Computed values

## tetragonal La1 N1 Rh2 Si2 (I4/mmm, no. 139), phosphorus on the nitrogen site, 1 out of 5
r2SCAN+rVV10 results
density of states within about 0.4 eV of the Fermi level: 0.367 states/eV per atom

## NiAs-type SnCu (P6₃/mmc, no. 194)
HSE06 results
density of states within about 0.4 eV of the Fermi level: 0.299 states/eV per atom

## orthorhombic Ni2 Si3 W1 (Pmc2₁, no. 26)
BLYP results
density of states within about 0.4 eV of the Fermi level: 0.293 states/eV per atom

## tetragonal Ag5 Al3 (I4mm, no. 107), lithium on the silver site (site 2 of 4), 20% Li substitution
HISS results
density of states within about 0.4 eV of the Fermi level: 0.197 states/eV per atom

## orthorhombic Ga1 Ir1 Sc1 (Pnma, no. 62), zinc on the gallium site, 1 out of 8
PBEsol results
density of states within about 0.4 eV of the Fermi level: 0.537 states/eV per atom

## monoclinic Mo1 Se4 Sn1 (Cm, no. 8), neutral tin monovacancy, 36 atoms/cell
r2SCAN+rVV10 results
density of states within about 0.4 eV of the Fermi level: 0.472 states/eV per atom

## orthorhombic Ge1 Si4 Sn3 (Pmm2, no. 25), neutral germanium monovacancy, 32 atoms/cell
HSE06 results
density of states within about 0.4 eV of the Fermi level: 0.167 states/eV per atom

## AlB2-type molybdenum diboride
LDA results
density of states within about 0.4 eV of the Fermi level: 0.495 states/eV per atom